Within r2SCAN on r2SCAN+rVV10 geometries, an N atom (in NH; bonded to H, and to N and Si of the surface) of reacted NH (turned into H3N2 (with NH2 from the slab, on Si)) on β-Si3N4(0001) slab terminated by 6.0 NH2 and 6.0 NH per square nanometer of surface (coverage 0.67 × 10¹⁴ cm⁻²) (remark: other products may be lower) is found to have a Bader charge on N in the ground state of -1.18 e, a q_Bader(N) with the core hole (hole charge included) of -1.06 e and a core-hole-induced increase in the adsorbate's Bader electron count (overestimates CT) of 0.61.